{"formula": "Cd2Co3O8", "sg": "P-1", "xc": "r2SCAN+U", "ΘCW [K]": -3.5}